| Crystal | Space group | System | Method | Remark | Result | expt. |
|---|---|---|---|---|---|---|
| amorphous InGaZnO_x (In/Ga/Zn molar ratio 1/4/1) | - | O atom (bonded to 2 In and 2 Ga; 3.42 Å from the defect) at an O vacancy (charge +2; the missing O was bonded to 1 In and 2 Ga; nearest metals In at 2.2 Å, Ga at 2.7 Å, Ga at 2.8 Å, In at 3.3 Å and Ga at 3.5 Å) | DFT-r2SCAN | not checked against measurements; a learned potential made the glass; without the cell's charged background, about 0.2 eV higher per unit of positive charge; with the core hole its sign may differ | O 1s binding energy shift in the initial-state approximation, relative to the O mean in the pristine film 0.55 eV; initial-state ΔBE(O 1s) vs. the same atom without the defect 0.20 eV | - |
| SiO2 on 4H-SiC(0001) and (000-1) | - | Si atom (bonded to 3 C at 1.84 to 1.86 Å; 2.1 Å from the defect's centre; 5.8 Å into the 4H-SiC from the interface at the Si face (0001) of 4H-SiC) at a C vacancy with 3 N in place of 3 Si beside it (charge +2; spin moment 1 μB; 3.7 Å into the 4H-SiC from the interface at the Si face (0001) of 4H-SiC) in a stack | r²SCAN ΔSCF on HSE06 geometries | atoms' shifts narrowly missed their lab check; one small model of the interface; the mean of any spin-split line; includes a wider rearrangement of the stack; atoms move off their sites; the frozen core made Si's shifts 12% too large in test molecules | XPS binding-energy shift of Si 2p from the same atom's defect-free value 0.11 eV | - |
| isolated neutral Mo–W atom pair | - | lowest electronic state found, relative to the separate atoms | scalar-relativistic PBE0 | not checked against measurements; lacks spin-orbit coupling, which matters here | pair interaction energy at an interatomic distance of 1.1 Å 127.1 eV; pair interaction energy at an interatomic distance of 1.2 Å 74.40 eV; pair interaction energy at an interatomic distance of 1.3 Å 42.21 eV; pair interaction energy at an interatomic distance of 1.4 Å 22.52 eV; pair interaction energy at an interatomic distance of 1.5 Å 10.69 eV; pair interaction energy at an interatomic distance of 1.6 Å 3.818 eV | - |
| SiH2I_ads → SiH2_ads + I_ads on silicon-terminated NiSi2(111) | - | - | harmonic transition-state theory on rev-vdW-DF2 | this method missed its lab check on barriers; no saddle, as the path falls straight to the products | log₁₀ of the forward rate constant k_f (s⁻¹) at 200 °C 8.0; log₁₀ of the forward rate constant k_f (s⁻¹) at 300 °C 8.7; log₁₀ of the forward rate constant k_f (s⁻¹) at 400 °C 9.2; log10 of the reverse reaction rate per site in s⁻¹ at unit coverages and 300 °C 7.5 | - |
| wurtzite GaN with 8.33% Gd on the cation sublattice | - | (0001) film at +2% biaxial strain, one quasi-random Ga44Gd4N48 cell | r²SCAN+rVV10 | not checked against measurements | longitudinal sound velocity v_33^D 7.21 km/s | - |
| Ta2C (tantalum hemicarbide) | P-3m1 | vacancy-assisted Cu migration, on Ta's site, paired with a vacancy of Ta | RPBE on r²SCAN geometries | the same calculation in r2SCAN missed its lab check | extrinsic diffusion activation energy (fixed vacancy concentration) 2.21 eV | - |
| (0001) face of 4H-SiC with one hydrogen atom bonded to every surface silicon atom | - | etch step (*C)SiH3 + H(g) → *CH + SiH3(g) (H• breaking the last Si-C back bond, from the C side; once the site has reacted with 2 H2), 0.98 nm² cell | RPBE//r²SCAN+rVV10 | not checked against measurements; may include the relief of strain in an etched pit; on the hexagonally stacked one of this polytype's two terraces | ΔE_rxn with reactants and products at infinite separation -2.64 eV | - |
| Ni5Al3 | Cmmm | randomly placed Al vacancies, 6.2 per 100 lattice sites, or 17% of the Al sites | DFT-PBEsol | - | smallest nearest-neighbour separation between aluminum atoms 2.67 Å; d_min(Al–Ni) 2.29 Å; smallest nearest-neighbour separation between nickel atoms 2.31 Å | - |
| La-substituted m-phase HfO2 (P21/c) with a La cation fraction of 18.8% and a compensating O-vacancy fraction of 4.69% | - | stress-free, one quasi-random Hf26La6O61 cell | r²SCAN+rVV10 | - | mean strain-clamped static permittivity, electronic plus ionic 19.1; minimum principal static dielectric constant (clamped, constant strain) 17.0; middle eigenvalue of the static dielectric tensor at fixed strain 19.2; largest eigenvalue of the static dielectric tensor at fixed strain 21.1 | - |
| amorphous InGaZnO_x (In/Ga/Zn molar ratio 2/1/2) | - | Zn atom (bonded to 4 O at 1.95 to 2.03 Å), defect-free, quenched sample 4 | HSE06 on r²SCAN geometries | such values missed their lab check; a learned potential made the glass | nuclear quadrupole coupling constant C_Q of ⁶⁷Zn -18.7 MHz | - |
| (101) surface of α-cristobalite SiO2 with an areal chlorine density of 4.9 nm⁻² | - | reaction Cl* + SiMe3(NMe2) → NMe2* + SiMe3Cl (SiMe3(NMe2) = (dimethylamino)trimethylsilane), 1.63 nm² cell | optB88-vdW//r²SCAN+rVV10 | r2SCAN+rVV10 missed its lab check on barriers | transition-state energy relative to the adsorbed state 1.64 eV; apparent barrier (transition state vs. separated reactants) 1.06 eV | - |
| free-standing (101) slab of polar orthorhombic (Pca21) ZrO2 with 8 cation layers | - | polar axis c, with 1 × (O replaced by N on the positive face and H⁺ added on the negative face) per 37 Å² cell | HSE06 on r²SCAN+rVV10 geometries | not checked against measurements; sensitive to the arrangement of H; the k-mesh can miss a band edge | ionization energy I at the face with positive polarization charge 6.53 eV; ionization energy (IE) at the face with negative polarization charge 5.99 eV; electron affinity of the positive polar surface 2.17 eV; electron affinity of the negative polar surface 1.62 eV; calculated band gap (counting any surface states) 4.36 eV | - |
| C2H6 on an unpassivated Ge(100) wafer surface, p(2×2) with buckled dimers | - | coverage 0.78 per nm², intact | r²SCAN+rVV10 | - | surface distortion energy 0.00 eV; adsorbate strain energy (distortion/interaction analysis) 0.00 eV; interaction energy between the distorted adsorbate and distorted surface -0.28 eV; nonlocal vdW term of the adsorption energy -0.17 eV | - |
| polar Pca2₁ ZrO2 containing Ga on 6.25% of cation sites together with compensating O-site vacancies on 1.56% of O sites | - | (111) film at +2% biaxial strain, one quasi-random Zr30Ga2O63 cell, single domain, axis 1 the long one and 3 along the polarization as counted from fluorite | DFT-PBEsol | not checked against measurements | effective d33 of a film clamped by its substrate, along the film normal 3.19 pm/V | - |
| diamond cubic silicon | Fd-3m | B-C pair (B_Si–C_i), charge 0, spin 1/2, about C2v symmetry, nucleus: Si with 1 B at 2.04 Å and 3 Si at 2.34 to 2.39 Å, 2.97 Å from the atom with the most spin, mean of 2 alike | r²SCAN on HSE06 geometries | the isotropic part lacks core polarization | A_iso(²⁹Si) -128 MHz; ²⁹Si anisotropic HFCC A_aniso (A∥ = A_iso + 2A_aniso) -7.44 MHz | - |
| an adlayer of CO on Ru(10-15) | - | 1.35 nm² cell | rev-vdW-DF2 | - | average chemisorption or physisorption energy per adsorbate at 0.7 per nm², negative if bound -2.17 eV; average chemisorption or physisorption energy per adsorbate at 3.0 per nm², negative if bound -2.06 eV; average chemisorption or physisorption energy per adsorbate at 5.9 per nm², negative if bound -2.03 eV; average chemisorption or physisorption energy per adsorbate at 8.9 per nm², negative if bound -1.99 eV; average chemisorption or physisorption energy per adsorbate at 11.8 per nm², negative if bound -1.83 eV; average chemisorption or physisorption energy per adsorbate at 14.8 per nm², negative if bound -1.57 eV | - |
| the reaction CH2CCCH2CHC* → CH2CCCHCHC* + H* on Ir(211) | - | - | RPBE//rev-vdW-DF2 | - | E_a from the adsorbed reactant 1.18 eV | - |
| the gas-phase dissociative electron attachment e⁻ + GaH3(AsH3) → GaH3⁻ + AsH3 | - | - | B2GP-PLYP-D3(BJ)//ωB97X-D3(BJ) | not checked against measurements | 0 K thermochemical threshold energy 0.20 eV | - |
| amorphous SiBCN network in which 8% of the atoms are hydrogen (simulation cell Si28B24N54C8H10) | - | reaction B-C + H2O → B-OH + H-C of one molecule with one B-C bond, at one 1.59 Å bond picked for a low transition state, with the attacked B bonded to 2 N and 1 C, and the leaving C to 3 B and 1 Si at angles of 99°, 116° and 126° to the bond | PBE0-D3(BJ) on r²SCAN+rVV10 geometries | the same calculation in r2SCAN+rVV10 missed its lab check on reaction energies; the glass is a bond-switching model; this glass's gap and easiest reactions may be those of defects | reaction energy relative to the gas-phase molecule and the pristine glass (negative = exothermic) -1.89 eV | - |
| Cl substituting for Si at the coincidence interface of B20 CoSi(001) with Ti(0001) | - | one solute atom per 1.15 nm², matched at 6:15 surface cells, rotated by 0°, Ti strained by 3.4% and -0.5% | DFT-r2SCAN | not checked against measurements; an idealized interface, with no sites tried inside the Ti; the partner has distorted; a lower structure may exist; a lower, rearranged form isn't counted; the host has moments that may be an artifact; the interface was relaxed in a higher electronic state; the solute relaxes over 1 Å off that site | minimum segregation energy over all sites, relative to a substitutional site in bulk CoSi (negative if bound) -3.96 eV | - |
| gas-phase oxidative addition Ru(chd)(CO)2 + H2O → RuH(chd)(OH)(CO)2 | - | chd: 1,3-cyclohexadiene | r²SCAN-D4//ωB97X-D3(BJ) | the same calculation in ωB97M-V missed its lab check on activation energies; part of the path wasn't followed, so the barrier may be higher | activation enthalpy ΔH‡ at 298 K for the singlet pathway from isolated reactants 86.8 kJ/mol | - |
| cleavage of hydrogen from surface-bound CH3CH2CH3, with CH3CHCH3 and H both staying adsorbed, on C54-TiSi2(111) terminated by silicon | - | - | optB88-vdW//rev-vdW-DF2 | not checked against measurements | reaction energy for separately adsorbed reactants and products 0.19 eV | - |
| hexagonal close-packed osmium | - | - | DFT-PBEsol | not checked against measurements | e-ph coupling constant 0.411; transport electron-phonon coupling constant λ_tr along a 0.474; transport electron-phonon coupling strength λ_tr for current along c 0.438; logarithmic mean phonon energy, ω_log 20.1 meV | electron–phonon coupling constant = 0.39 (by McMillan's formula) |
| bare RuAl(110) | - | surface Ru atom (bonded to 6 Al and 4 Ru, and to Si and Cl of the adsorbate; 0.2 Å above the adsorbate-free surface's top heavy atom; one of 2 alike) beside reacted SiMeCl3 (split into CH3Si (on Al and Ru) and 3 × Cl (on Al and Ru)), coverage 1.00 per nm² | RPBE ΔSCF on r²SCAN+rVV10 geometries | its lab check passed, but had no case like this; its calibration, in a metal, may not carry over; other products may be lower | ruthenium 3d5/2 electron binding energy below the Fermi level after calibration against a single experimental peak 279.13 eV | - |
| *Mo(CH2CHCH) → *Mo + *CH2CHCH on Mo(110) | - | - | harmonic transition-state theory on optB88-vdW//rev-vdW-DF2 | the same calculation in rev-vdW-DF2 missed its lab check on barriers | log₁₀ of the forward rate constant k_f (s⁻¹) at 200 °C 8.8; log₁₀ of the forward rate constant k_f (s⁻¹) at 300 °C 9.4; log₁₀ of the forward rate constant k_f (s⁻¹) at 400 °C 9.9; log10 of the reverse reaction rate per site in s⁻¹ at unit coverages and 300 °C 7.0 | - |
| amorphous InGaZnO4 with a low mass density of 5.53 g cm⁻³ | - | Zn atom (bonded to 6 O; 3.95 Å from the defect) at an O vacancy (charge 0; the missing O was bonded to 2 In and 1 Ga; nearest metals Ga at 1.8 Å, In at 1.8 Å, In at 2.7 Å, Ga at 2.9 Å and Zn at 3.3 Å) | LAK on r²SCAN geometries | such values missed their lab check; a learned potential made the glass | nuclear quadrupole coupling constant C_Q of ⁶⁷Zn -29.2 MHz | - |
| gas-phase reaction Hf(CH3O)3Cp + Si(NH2)4 → Hf(CH3O)3(NH2) + Si(NH2)3(cyclo[CHCHCHCHCH]) | - | second reactant: a molecular model of an amino group; surface modeled: silicon nitride | transition-state theory with Eckart tunneling on PBE0-D3(BJ)//ωB97X-D3(BJ) | not checked against measurements; another of the model's groups binds in the highest saddle, which may lie too low | log₁₀[k_∞(100 °C)/(cm³ molec⁻¹ s⁻¹)] -28.9; log₁₀[k_∞(200 °C)/(cm³ molec⁻¹ s⁻¹)] -26.4; log₁₀[k_∞(300 °C)/(cm³ molec⁻¹ s⁻¹)] -24.7; log₁₀[k_∞(400 °C)/(cm³ molec⁻¹ s⁻¹)] -23.5 | - |
| the reaction SiI4* → SiI3* + I* on Si-terminated NbSi2(10-12) | - | - | harmonic transition-state theory on RPBE//rev-vdW-DF2 | it probably has a faster way to split; the reactant is unbound in this method, so this means little | log₁₀ of the forward rate constant k_f (s⁻¹) at 200 °C 10.5; log₁₀ of the forward rate constant k_f (s⁻¹) at 300 °C 10.9; log₁₀ of the forward rate constant k_f (s⁻¹) at 400 °C 11.2 | - |
| single Mo atom adsorbed on Cu(110) | - | - | transition-state theory on r²SCAN+rVV10 | this method missed its lab check on barriers; the adatom is metastable, as it's lower once it enters or rearranges the surface; functionals disagree on its spin; only a scale, as the barrier is under 3 kT | k_hop per path along the easiest direction (T = 400 °C) 1.1e+11 s⁻¹ | - |
| aqueous Si-O hydrolysis of low-k OSG (cluster model Si(OSiH3)(CH3)2-OSiH3) | - | 3 further explicit waters, in pure water, associative path | ωB97M-V/SMD//B3LYP-D4 | this method missed its lab check; in ωB97M-V/SMD it lies below a neighboring minimum, so is no barrier from that side | G_rel of the 2nd TS (H transfer, 25 °C, reference: reactants at infinite separation) 115.0 kJ/mol; ΔG of TS3 vs. separated reactants (Si-O bond breaking, 2 H transfers, 25 °C) 126.9 kJ/mol | - |
| zinc blende ZnO with Li on 16.7% of the cation sites and B on 16.7% of the cation sites | - | stress-free, one quasi-random Zn32Li8B8O48 cell | HSE06 on r²SCAN+rVV10 geometries | not checked against measurements | ΔE_VBM with respect to the wurtzite phase (aligned at anion sites) -0.17 eV; E_CBM − E_CBM(wurtzite), aligned at the anions -0.07 eV | - |
| gaseous SbH2(OiPr)⁻ | - | doublet, anion of: dihydrido(isopropoxo)antimony | ωB97X-D3(BJ) | - | zero-point energy E_ZP 2.950 eV | - |